First-principles data

r2SCAN meta-GGA run on amorphous SiO2/largely crystalline HfO2 with a layer of Al-Ag oxide containing 75% Al and 25% Ag (remark: a learned potential made the glass) finished: threshold voltage shift = -0.353 V, increase in stack thickness = 1.990 Å, energy per cation relative to the crystalline oxide = 0.341 eV
r2SCAN meta-GGA run on amorphous SiO2/largely crystalline HfO2 with a layer of P-Sr oxide containing 75% P and 25% Sr (remark: a learned potential made the glass) finished: threshold voltage shift = -0.526 V, increase in stack thickness = 3.506 Å, energy per cation relative to the crystalline oxide = -1.205 eV
r2SCAN meta-GGA run on amorphous SiO2/largely crystalline HfO2 with a layer of Ta-Nb oxide containing 75% Ta and 25% Nb (remark: a learned potential made the glass) finished: threshold voltage shift = -0.196 V, increase in stack thickness = 3.336 Å, energy per cation relative to the crystalline oxide = 0.142 eV
r2SCAN meta-GGA run on amorphous SiO2/largely crystalline HfO2 with a layer of Nd-Sr oxide containing 75% Nd and 25% Sr (remark: a learned potential made the glass) finished: threshold voltage shift = -0.916 V, increase in stack thickness = 2.683 Å, energy per cation relative to the crystalline oxide = -0.518 eV
r2SCAN meta-GGA run on amorphous SiO2/largely crystalline HfO2 with a layer of Li-Y oxide containing 75% Li and 25% Y (remark: a learned potential made the glass) finished: threshold voltage shift = -0.751 V, increase in stack thickness = 1.373 Å, energy per cation relative to the crystalline oxide = -0.530 eV
r2SCAN meta-GGA run on amorphous SiO2/largely crystalline HfO2 with a layer of Al-Te oxide containing 75% Al and 25% Te (remark: a learned potential made the glass) finished: threshold voltage shift = -0.056 V, increase in stack thickness = 2.393 Å, energy per cation relative to the crystalline oxide = 0.230 eV
r2SCAN meta-GGA run on amorphous-SiO2/mostly crystalline HfO2 interface with an oxide layer of Al and Mg in a 50:50 ratio at a dose of 3.6×10¹⁴ cations per cm² (remark: a learned potential made the glass; this method failed its lab check) finished: threshold voltage shift = -0.054 V, increase in stack thickness = 0.902 Å, energy per cation relative to the crystalline oxide = 0.301 eV
r2SCAN meta-GGA run on amorphous SiO2/largely crystalline HfO2 with an oxide layer of 50% W and 50% Yb, at 10.9×10¹⁴ cations/cm² (remark: a learned potential made the glass; this method failed its lab check) finished: threshold voltage shift = -0.281 V, increase in stack thickness = 5.118 Å, energy per cation relative to the crystalline oxide = 0.129 eV